1. planar layered-hexagonal ZnO, constrained flat, epitaxially strained to the (0001) plane of the wurtzite phase at +3% biaxial strain: HSE06 on r2SCAN+rVV10 geometries (remark: this method missed its lab check) theoretical E_g 2.86 eV
2. reaction cyclo[C(CCH)CHCHCHCHCH]* → cyclo[C(CCH)CCHCHCHCH]* + H* on Mo(110) precovered with 10.7 O per nm², 1.12 nm² surface supercell: harmonic transition-state theory on r2SCAN+rVV10//rev-vdW-DF2 (remark: the same calculation in rev-vdW-DF2 missed its lab check on clean surfaces' barriers; the layer rearranges into a higher form than its reference, and a lower one may exist; the layer has a lower arrangement that the search missed) log10 of the forward rate coefficient in s⁻¹ at 200 °C -0.8, log10 of the forward rate coefficient in s⁻¹ at 300 °C 1.6, log10 of the forward rate coefficient in s⁻¹ at 400 °C 3.3
3. SrIrIn4 (Pmma), r2SCAN structure, axes b < c < a: HSE06 + Boltzmann transport with a constant mean free path (remark: not checked against measurements) transverse ordinary magnetoresistance Δρ/ρ_0 (three-axis mean, B × mean free path = 100 T·nm) 1.7 %, transverse ordinary magnetoresistance Δρ/ρ_0 (three-axis mean, B × mean free path = 1000 T·nm) 47 %, longitudinal orbital magnetoresistance Δρ/ρ at Bℓ = 100 T nm, averaged over three axes 0.52 %, longitudinal orbital magnetoresistance Δρ/ρ at Bℓ = 1000 T nm, averaged over three axes 9.1 %
4. isolated neutral S–Y atom pair, lowest electronic state found, unrestricted calculation: scalar-relativistic CCSD(T) (remark: less sure, as one determinant describes the pair poorly; unlike r2SCAN's) net number of unpaired electrons at 1.2 Å 1
5. α-cristobalite SiO2(101) with 4.9 single silanols per nm², band of the O-H stretch of weakly hydrogen-bonded OH bonded to Si (the lower in wavenumber of 2 such; one mode per cell) at the reacting site before the step O-MoCl4* + H2O → O-MoCl3(OH)* + HCl (earlier: MoCl5 binds at O-H and loses Cl as HCl), 1.6 nm² cell: r2SCAN+rVV10 (remark: such values missed their lab check in r2SCAN+rVV10; rough for a hydrogen-bonded group) band position with Morse anharmonic correction 3419 1/cm
6. silicon-doped wurtzite GaN (18.8% of the cation sites) with 6.25% compensating cation vacancies, σ = 0, single SQS configuration, Ga36Si9N48: DFT-PBEsol (remark: not checked against measurements) lattice parameter a 3.134 Å, lattice constant c 5.114 Å
7. the reaction SiBr3I* → SiBr3* + I* on Si-terminated C54-TiSi2(111): rev-vdW-DF2 stretched Si-I bond length in the TS geometry (bond breaking) 2.72 Å, ν_imag of the transition state (magnitude, slab frozen) 51 1/cm, q_Bader(ads) at the TS -0.30 e, ZPVE correction to the forward barrier height -0.02 eV
8. 2×1-reconstructed Si(100) slab with both atoms of every dimer singly H-terminated, surface Si atom (bonded to H and 2 Si, and to Ru of the adsorbate; 0.4 Å above the adsorbate-free surface's top heavy atom) beside the adsorbed product of the step Si-H* + RuCp2 → Si-Ru(C5H5)* + CpH, coverage 0.85 × 10¹⁴ cm⁻²: HSE06 ΔSCF on r2SCAN+rVV10 geometries (remark: its lab check passed, but had no case like this; the product may have lower forms) Si 2p3/2 binding energy (referenced to the vacuum level of the adsorbate-free surface, calibrated to one measured line) 104.09 eV, ΔBE(Si 2p3/2) vs. the substrate peak 0.18 eV
9. *CH4 → *CH3 + *H over Co(0001): rev-vdW-DF2 (remark: this method missed its lab check) barrier height from the adsorbed reactant to the transition state 0.88 eV, TS energy vs. gas-phase reactant 0.76 eV
10. rutile SnO2 (P4_2/mnm), vacancy–fluorine complex (v_Sn–F_O), minimum-energy configuration at every charge state: hybrid DFT (HSE06) (remark: not checked against measurements) lowest principal value of the force dipole tensor at defect charge q = -3, Fermi level at the top of the valence band (positive when it dilates the crystal) 7.8 eV, intermediate principal value of the force dipole tensor (elastic dipole, positive for dilation of the crystal) in the -3 charge state, E_F at the valence band top 11.1 eV, highest principal component of the elastic dipole tensor, P_max (charge state -3, Fermi level at the valence band maximum, positive for expansion of the host) 14.5 eV
11. isolated neutral Ti–Fe atom pair, lowest-lying state found, measured from the free-atom dissociation limit: scalar-relativistic CCSD(T) (remark: not checked against measurements; less sure, as one determinant describes the pair poorly) interatomic potential at 1.3 Å 5.025 eV, interatomic potential at 1.4 Å 1.155 eV, interatomic potential at 1.5 Å -0.486 eV
12. polar orthorhombic (Pca21) ZrO2 with Sr on 3.12% of the cation sites and compensating vacancies on 1.56% of the O sites, (111) layer, 0% biaxial strain, one quasi-random Zr31SrO63 structure, lowest polarization-inversion path found with no constraint on the path, 32 formula units: DFT-PBEsol (remark: not checked against measurements) activation barrier for ferroelectric switching 29.8 meV per formula unit
13. zinc- and hafnium-codoped wurtzite GaN, with 25% and 25% of cation sites occupied, respectively, fully relaxed, one Ga24Zn12Hf12N48 SQS, uniform switching through the layered hexagonal (P6_3/mmc) structure: HSE06 on r2SCAN+rVV10 geometries (remark: not checked against measurements) activation barrier for ferroelectric switching 193.2 meV per formula unit
14. [Ru(C6H5O7)(H2O)3](aq), octahedral, doublet, ligand bound by 1 alcohol O and 2 carboxyl O, protonated at carboxyl O; ligand, in any protonation state: citrate: B3LYP-D4/C-PCM with no outer waters bond length from Ru to the ligand's alcohol O 1.909 Å, shortest distance from Ru to a coordinated carboxyl O atom 2.020 Å, longest Ru–O coordination bond length to a carboxyl donor atom 2.032 Å, minimum Ru–O(H2O) bond distance 2.117 Å, d_max(Ru–OH2) 2.137 Å
15. polar orthorhombic (Pca21) HfO2 with Co on 9.38% of the cation sites and compensating vacancies on 4.69% of the O sites, stress-free, one quasi-random Hf29Co3O61 cell: DFT (LDA) (remark: not checked against measurements) lattice parameter a 5.141 Å, unit-cell edge b 4.970 Å, lattice constant c 4.994 Å
16. isolated neutral Mn–La atom pair, lowest electronic state found, unrestricted calculation: scalar-relativistic ωB97M-V (remark: unlike r2SCAN's) net number of unpaired electrons at 0.4 Å 2
17. cubic As1 In1 (F-43m), Sn_As at the ISF on the (111) plane, defect charge of -1: r2SCAN (VASP) Q_Bader(Sn), site nearest the fault plane -0.2 e, closest tin–indium contact at the position nearest the plane of the fault 2.724 Å, off-site shift Δr(Sn) at the site closest to the fault 0.01 Å, net atomic charge of Sn from Bader analysis, far from the fault -0.2 e, distance from Sn to its nearest In neighbor in the bulk-like region far from the fault 2.722 Å, distance of the Sn atom from its ideal site in the bulk-like region far from the fault 0.00 Å
18. Si0.5Ge0.5(100) (2×1) reconstruction with one H on each atom of the dimers, etch step H2O2(g) → H2O (near the surface, with no covalent bond to it) + O (on the site's own Si and its neighbour Ge), with the surface's Si-Ge (the named bond) parted (the first reaction of H2O2 near the Si-Ge dimer bond of (*Ge)(*GeH)(*Si)SiH), reactant-state bonds at one Si centre: r(Si–H) = 1.49 Å, r(Si–Si) = 2.36 Å, r(Si–Ge) = 2.40/2.45 Å, cell area = 1.22 nm²: HSE06-D3(BJ)//r2SCAN+rVV10 (remark: r2SCAN+rVV10 missed its lab check on barriers; another bond may react more easily; one random arrangement of the alloy) energy barrier from the adsorbed state 1.08 eV, TS energy relative to separated reactants 0.86 eV, reverse activation energy 5.48 eV, overall activation energy, taken as the largest climb from any state to a later one 1.08 eV
19. cerium-doped HfO2, monoclinic P21/c polymorph, 6.25% cation-site doping, polar-phase (111) in-plane lattice, ε_∥ = 0%, this phase in its lowest-energy epitaxial orientation, single quasirandom Hf30Ce2O64 supercell: DFT-PBEsol (remark: not checked against measurements; the monoclinic phase is strongly distorted) one third of the trace of the static dielectric tensor at fixed strain 31.6, clamped out-of-plane static permittivity, long axis ≈55° and twofold axis ≈55° from the film normal, normal within its acute angle 25.0, direction-averaged optical permittivity 5.11, lowest principal clamped static permittivity ε^S 17.4, intermediate principal static dielectric constant at constant strain 25.4, maximum principal value of the clamped static dielectric tensor (constant strain) 52.0
20. isolated neutral Tl–Pb atom pair, lowest-lying state found, measured from the free-atom dissociation limit: scalar-relativistic r2SCAN (remark: not checked against measurements; lacks spin-orbit coupling, which matters here) interatomic potential at 1.2 Å 179.6 eV, interatomic potential at 1.3 Å 117.4 eV, interatomic potential at 1.4 Å 76.37 eV, interatomic potential at 1.5 Å 49.73 eV, interatomic potential at 1.6 Å 32.32 eV, interatomic potential at 1.8 Å 13.29 eV
21. sinoite (Si2ON2), chlorine substitutional on nitrogen: hybrid DFT (HSE06) (remark: the host's gap may be too narrow) ε(0/+2) − E_v 2.78 eV, E_c − ε(0/+2) 3.82 eV, ε(-1/0) − E_v 4.17 eV, E_c − ε(-1/0) 2.42 eV, ε(-2/-1) − E_v 4.45 eV, E_c − ε(-2/-1) 2.14 eV
22. amorphous indium gallium zinc oxide with an atomic ratio of In:Ga:Zn = 2:3:1, O atom (bonded to 1 In, 1 Ga and 1 Zn; 3.45 Å from the defect) at interstitial H (charge -1; as H on metal; nearest metals Zn at 1.6 Å, Ga at 2.6 Å, Ga at 2.7 Å, Ga at 3.1 Å and Ga at 3.1 Å): DFT (r2SCAN) (remark: not checked against measurements; a learned potential made the glass; usually not the lowest form at this charge; without the cell's charged background, about 0.2 eV higher per unit of positive charge; with the core hole its sign may differ) initial-state O 1s core-level binding energy shift relative to the O average in the defect-free film -0.46 eV, initial-state contribution to the O 1s binding energy shift, referenced to the same atom with no defect present 0.01 eV
23. an O vacancy holding two H in amorphous In-Ga-Zn oxide (In:Ga:Zn = 3:1:1), mean over sites: HSE06 + transition-state theory with r2SCAN prefactors (remark: a learned potential made the glass; not checked against measurements) base-10 logarithm of the transition-state-theory rate (per second) of the lowest-barrier H hop between metal neighbors, q = 0, 100 °C 5.1, base-10 logarithm of the transition-state-theory rate (per second) of the lowest-barrier H hop between metal neighbors, q = 0, 250 °C 7.3, base-10 logarithm of the transition-state-theory rate (per second) of the lowest-barrier H hop between metal neighbors, q = 0, 400 °C 8.6
24. amorphous indium gallium zinc oxide with an atomic ratio of In:Ga:Zn = 10:1:1, In atom (bonded to 7 O; to 6 O without the defect; 3.61 Å from the defect) at interstitial H (charge +1; as a hydroxyl; nearest metals In at 2.6 Å, In at 2.7 Å, In at 2.8 Å, Ga at 3.0 Å and In at 3.2 Å): DFT (r2SCAN) (remark: such values missed their lab check, which had only other elements; a learned potential made the glass) quadrupole coupling constant C_Q of ¹¹⁵In 148 MHz, quadrupolar asymmetry 0.88